{"compound": "cubic ZrO2 (111) deposited on RbLaS2 (0001)", "method": "r2SCAN+rVV10", "work of separation W_sep [J m-2]": 0.21, "shortest interatomic distance across the interface [Å]": 3.06, "interfacial dipole shift [eV]": 0.61}
{"compound": "SrY2O4 (001) deposited on Ca2GeO4 (100)", "method": "r2SCAN+rVV10", "work of separation W_sep [J m-2]": 0.99, "shortest interatomic distance across the interface [Å]": 2.31, "interfacial dipole shift [eV]": 1.24}